Computed values

HSE06 on r²SCAN geometries gives a Zn atom (neighbours O at 1.90, 1.96 and 2.09 Å; nearest metal Ga at 2.57 Å; 1.41 Å from the defect) at an O vacancy (charge +1; the missing O was bonded to 2 Ga and 1 Zn; nearest metals Zn at 1.4 Å, Ga at 2.1 Å, Ga at 2.5 Å, Ga at 2.7 Å and Ga at 3.3 Å) in a-GaZnO (Ga:Zn = 1:2) (remark: not checked against measurements; a learned potential made the glass; the isotropic part lacks core polarization; this form is never the stable one in HSE06) an isotropic ⁶⁷Zn hyperfine coupling constant of 123 MHz, a principal ⁶⁷Zn hyperfine coupling constant of smallest magnitude of 109 MHz, a principal ⁶⁷Zn HFCC (middle in magnitude) of 119 MHz and a principal ⁶⁷Zn hyperfine coupling constant of largest magnitude of 139 MHz.